{"formula": "As2Sc3Te", "sg": "No. 194", "xc": "HSE06", "density of states within about 0.4 eV of the Fermi energy [states/eV per atom]": 0.241}
{"formula": "CrHf5N6", "sg": "No. 10", "xc": "HSE06", "density of states within about 0.4 eV of the Fermi energy [states/eV per atom]": 0.244, "electron spin polarization in an energy window around E_F [%]": -7.67, "largest atomic spin magnetic moment [Bohr magnetons]": 2.365}
{"formula": "C4CdInZn2Zr8", "sg": "No. 44", "xc": "N12", "density of states within about 0.4 eV of the Fermi energy [states/eV per atom]": 0.679}
{"formula": "CrPt14Rh", "sg": "No. 123", "case": "Ni_{Pt} (site 5 of 5), 1 in 28", "xc": "vdW-DF2", "density of states within about 0.4 eV of the Fermi energy [states/eV per atom]": 1.413, "electron spin polarization in an energy window around E_F [%]": 5.22, "largest atomic spin magnetic moment [Bohr magnetons]": 2.273}
{"formula": "ω-Ti", "case": "Bi_{Ti} (11-fold site), 1 in 36", "xc": "LDA", "density of states within about 0.4 eV of the Fermi energy [states/eV per atom]": 1.257}
{"formula": "Ca2Ge2NiRh", "sg": "No. 115", "xc": "r²SCAN+rVV10", "density of states within about 0.4 eV of the Fermi energy [states/eV per atom]": 0.733}
{"formula": "SiTaTe", "sg": "No. 129", "case": "neutral Si_{Te}, 24-atom cell", "xc": "rVV10", "density of states within about 0.4 eV of the Fermi energy [states/eV per atom]": 0.458}
{"formula": "CsRbHg2", "sg": "P-1", "xc": "LDA", "density of states within about 0.4 eV of the Fermi energy [states/eV per atom]": 0.624}
{"formula": "Y3Ag3Ga8", "sg": "C2/m", "xc": "HSE06", "density of states within about 0.4 eV of the Fermi energy [states/eV per atom]": 0.224}
{"formula": "Mg2Pd2Sc", "sg": "No. 164", "case": "Ag_{Mg}, 1 in 12", "xc": "PBEsol", "density of states within about 0.4 eV of the Fermi energy [states/eV per atom]": 0.531}
{"formula": "Hf5Ir6Mg", "sg": "No. 12", "case": "Ru_{Ir} (next to 6 Hf, 4 Ir and 2 Mg), 1 in 12", "xc": "PBEsol", "density of states within about 0.4 eV of the Fermi energy [states/eV per atom]": 0.556}
{"formula": "Mo2P3", "sg": "No. 187", "case": "Te_{P} (6-fold site), 1 in 21", "xc": "r²SCAN-L", "density of states within about 0.4 eV of the Fermi energy [states/eV per atom]": 0.293}
{"formula": "B2FeMo2", "sg": "No. 127", "case": "Ru_{Fe}, 1 in 6", "xc": "MGGAC", "density of states within about 0.4 eV of the Fermi energy [states/eV per atom]": 0.465, "electron spin polarization in an energy window around E_F [%]": 4.49, "total spin magnetic moment of the cell [Bohr magnetons]": 12.9, "largest atomic spin magnetic moment [Bohr magnetons]": 2.369}
{"formula": "B3Pd7", "sg": "No. 186", "case": "C_{B}, 1 in 12", "xc": "PBEsol", "density of states within about 0.4 eV of the Fermi energy [states/eV per atom]": 0.350}
{"formula": "Fe2NiPt2Si2", "sg": "No. 8", "xc": "HSE06", "density of states within about 0.4 eV of the Fermi energy [states/eV per atom]": 0.234, "electron spin polarization in an energy window around E_F [%]": 9.13, "largest atomic spin magnetic moment [Bohr magnetons]": 3.253}
{"formula": "Pt2Si", "sg": "I4/mmm", "case": "Ag substituting for Si, 1 in 8", "xc": "WC", "density of states within about 0.4 eV of the Fermi energy [states/eV per atom]": 0.296}
{"formula": "Ag4CuIn3", "sg": "No. 156", "case": "neutral v_{Cu}, 32-atom cell", "xc": "r²SCAN+D3(BJ)-ATM", "remark": "doubtful", "density of states within about 0.4 eV of the Fermi energy [states/eV per atom]": 0.284}
{"formula": "NiAs-type SnCu", "sg": "P63/mmc", "case": "Pd substituting for Sn, 12.5% Pd", "xc": "r²SCAN+SOC", "density of states within about 0.4 eV of the Fermi energy [states/eV per atom]": 0.351}
{"formula": "Nb2Te", "sg": "No. 129", "case": "neutral v_{Nb} (13-fold site), 24-atom cell", "xc": "TASK", "density of states within about 0.4 eV of the Fermi energy [states/eV per atom]": 0.520}
{"formula": "Al3BaZn", "sg": "No. 107", "xc": "PBEsol", "density of states within about 0.4 eV of the Fermi energy [states/eV per atom]": 0.339}
{"formula": "CaRhBi2", "sg": "P4/nmm", "case": "Pb substituting for Bi (8-fold site), 1 in 16", "xc": "PBEsol", "density of states within about 0.4 eV of the Fermi energy [states/eV per atom]": 0.585}
{"formula": "Ba3MgO", "sg": "No. 221", "case": "S_{O}, 1 in 8", "xc": "HSE06", "density of states within about 0.4 eV of the Fermi energy [states/eV per atom]": 0.782}
{"formula": "Mg6Ga5N", "sg": "R-3c", "case": "neutral Mg interstitial, 24-atom cell", "xc": "r2SCAN", "density of states within about 0.4 eV of the Fermi energy [states/eV per atom]": 0.291}
{"formula": "AgSr2Zn", "sg": "No. 123", "case": "neutral v_{Ag}, 32-atom cell", "xc": "r2SCAN", "density of states within about 0.4 eV of the Fermi energy [states/eV per atom]": 0.726}